DFT results

LAK on r2SCAN geometries run on reduced-density amorphous InGaZnO4 (ρ = 4.75 g cm⁻³), O atom (bonded to 3 In and 1 Ga; 2.74 Å from the defect) at an O vacancy holding two H (charge +2; as one H on metal and a hydroxyl; the missing O was bonded to 2 In, 1 Ga and 1 Zn; nearest metals Ga at 1.9 Å, In at 2.2 Å, In at 2.6 Å, Zn at 2.6 Å and Zn at 3.5 Å) (remark: such values missed their lab check; a learned potential made the glass) finished: ¹⁷O quadrupole coupling C_Q (eQV_zz/h) = 2.36 MHz